DFT results

When MoLiKCl6 (space group Cc, no. 9) is calculated with r2SCAN+U+rVV10, the electron effective mass at 7° from [101] is 25 m₀.

When BeNaRbBr4 (space group P2_1/m, no. 11) is calculated with r2SCAN+rVV10, the effective mass of electrons at an angle of 17° to the crystallographic c axis is 0.33 m₀, the m_e* at 17° from the (100) plane normal is 0.35 m₀ and the m_e*[010] is 0.36 m₀.

We ran DFT-r2SCAN on AgYPbF6 (space group P-31c, no. 163) and found that its effective mass of conduction electrons within the a–b plane is 0.75 m₀ and its effective mass of electrons along the crystallographic c axis is 1.1 m₀.

We ran r2SCAN+rVV10 on TlSc2I6 (space group C2/m) and found that its electron effective mass at 11° from [101] is 0.77 m₀, its electron effective mass at 13° from [10−1] is 1.2 m₀ and its m_e*[010] is 3.0 m₀.